{"compound": "PaPoO", "space_group": "P4/nmm, no. 129", "method": "hybrid DFT (HSE06)", "calculated minimum direct energy gap [eV]": 0.33}
{"compound": "YZnAsO", "space_group": "P4/nmm, no. 129", "method": "DFT (r2SCAN)", "hull distance [meV atom⁻¹]": 0.0, "cohesive energy E_c [eV/atom]": 4.86, "mass density [g/cm3]": 5.91}
{"compound": "ordered K₀.₅Na₀.₅TlO", "space_group": "Cm, no. 8", "method": "r2SCAN + spin-orbit coupling", "spin-splitting energy ΔE (VB) [meV]": 6, "CB spin splitting [meV]": 1}
{"compound": "La4O3N", "space_group": "Pm-3m", "method": "DFT (r2SCAN)", "unscreened Drude plasma frequency ħω_p [eV]": 5.57, "energy of the lowest plasmon mode [eV]": 2.56, "transparency window width above the plasmon energy [eV]": 0.00, "−ε′/ε″ (633 nm)": 2.4, "opaque-surface solar absorptance α_sol [%]": 31, "fraction of daylight transmitted by a 10-nm-thick film [%]": 82}